WMoB4 (P-3m1), -1.2% biaxial strain in the (0001) plane by GGA-PBEsol → out-of-plane strain ε_⊥ for the (0001) orientation 0.596 %
Y₁₂Co₆Pb (Im3̄) by GGA-PBE → theoretical gap between occupied and unoccupied bands at the sampled k-points (may overestimate the band gap, reported as 0 below 0.1 eV) 0.00 eV
VTiCN (P4/mmm), +2% uniaxial strain parallel to [001] by LDA (remark: doubtful) → strain energy E_s 6.770 meV/atom
MoCrS₂Se₂ (P3m1), under biaxial strain of -1.2% in the (0001) plane by rev-vdW-DF2 (remark: doubtful: the gap is so narrow that the bands may be inverted) → electron effective mass m* 1.42 m0
ScBiAl2O6 (I-42m) by LDA → cell volume per atom 9.8 A^3/atom
LiAgIn₂ (F4̄3m) by GGA-PBEsol → D(E) averaged from about 0.2 eV below to about 0.2 eV above E_F 0.275 states/eV per atom, average Fermi velocity 11.04 10⁵ m/s
zinc-blende Si₀.₅Ge₀.₅ (F4̄3m) by GFN1-xTB (tight binding) → longitudinal wave velocity of the polycrystalline aggregate 5.965 km/s, speed of sound (shear waves, polycrystal) 3.292 km/s, elastic-constant Debye temperature T_D 383.3 K
MoReS₃Se (P3m1), under biaxial strain of +1.5% in the (0001) plane by PBE+D3(BJ) → a-axis length 3.182 Å, unit-cell parameter c 12.20 Å, density ρ 7.099 g/cm³, mean nearest-neighbour distance 2.422 Å, minimum first-shell distance around Re 2.367 Å, maximum distance from Re to its first-shell neighbors 2.578 Å
Ru₄RhCo₃ (Pmm2), under biaxial strain of -1% in the (001) plane by GGA-PBEsol (remark: doubtful) → net magnetization 0.28 μB per atom
Sc₃TiN₄ (Pm3̄m) by r²SCAN (remark: without LO-TO splitting) → top zone-centre optical mode 578 1/cm
FePbGeTaO₆ (F4̄3m) by WC → largest local magnetic moment (spin contribution) 4.020 μ_B
NbWCo₄ (F4̄3m) by PET-OMat-S (machine-learned potential) (remark: without LO-TO splitting) → top zone-centre optical mode 374 1/cm
ordered W₀.₅Mo₀.₅O₃ (Pmm2) by PBE+rVV10L+U (remark: doubtful) → electron effective mass m* 0.25 m0
B₂NP (P6̄m2) by MACE-MPA-0+D3(BJ) (machine-learned potential) → modulus of rigidity (Hill average) 49.86 GPa, modulus of elasticity (Hill average) 132.9 GPa, single-crystal elastic constant C11 481.2 GPa, single-crystal elastic constant C12 303.4 GPa, single-crystal elastic constant C13 -13.71 GPa, single-crystal elastic constant C33 113.7 GPa
SrBaTi₂O₆ (P4/mmm) by MACE-MPA-0 (machine-learned potential) → E_form -3.26 eV atom⁻¹
BaSrMn₂O₆ (P6̄m2), -1.2% uniaxial strain parallel to [11̄00] by GGA-PBE (remark: not the ground state; doubtful: the gap is so narrow that the bands may be inverted) → hole eff. mass (directional harmonic avg.) 3.043 m0
TiSiO₄ (Cmmm) by r²SCAN → hole eff. mass (directional harmonic avg.) 1.738 m0
Pb₂CGe (R3m) by r²SCAN+D3(BJ) → D(E) averaged from about 0.2 eV below to about 0.2 eV above E_F 0.219 states/eV per atom
KGdSeTe (R3m), under biaxial strain of +0.75% in the (0001) plane by GGA-PBE → cell volume per atom 33.7 A^3/atom
CsRbSnF₆ (P3m1), under biaxial strain of +1% in the (101̄0) plane by PBEsol+D3(BJ) → theoretical band-gap energy 5.43 eV
Mn3CoB4 (Pm) by GGA-PBEsol → cell volume per atom 7.9 A^3/atom
antiperovskite Fe3GaN (Pm-3m), spins ferromagnetic by r²SCAN (remark: doubtful: the average over energy may be far from the value at the Fermi level itself, and can even change the other way) → D(E) averaged from about 0.4 eV below to about 0.4 eV above E_F 0.597 states/eV per atom
FeCo₆Pt₇ (P4/mmm), (001) biaxial strain, ε_∥ = -1.5%, ε_⊥ = 0 by GGA-PBE → net magnetization 1.20 μB per atom
Mg₂V₃FeO₈ (C2/m) by r²SCAN → net magnetization 0.21 μB per atom
ordered Zr₀.₂₅Hf₀.₇₅Si (Cmc2₁) by GGA-PBEsol → D(E) averaged from about 0.4 eV below to about 0.4 eV above E_F 0.282 states/eV per atom
CaSrSn₂O₆ (Fm3̄m) by GGA-PBEsol (remark: doubtful) → hole eff. mass (directional harmonic avg.) 0.985 m0
VSSe (P3m1), with the lattice vectors of NbSSe by PBE+D3(BJ) → D(E) averaged from about 0.4 eV below to about 0.4 eV above E_F 0.488 states/eV per atom, spin polarisation near the Fermi level -22.56 %, largest local magnetic moment (spin contribution) 0.931 μ_B
PdNi₃Ge₂Si₂ (Pm) by GGA-PBEsol → cell volume per atom 13.2 A^3/atom
Zn₇S₄Se₃ (R3m) by HSE → theoretical smallest direct gap 2.609 eV
LiCo7O8 (R-3m) by PW91 → net magnetization 0.19 μB per atom
Hf₂ZrSe₄Te₂ (P3m1) by r²SCAN+rVV10 → theoretical band-gap energy 0.00 eV
Lu₂BiAlO₆ (I4/m) by GGA-PBEsol → cell volume per atom 12.5 A^3/atom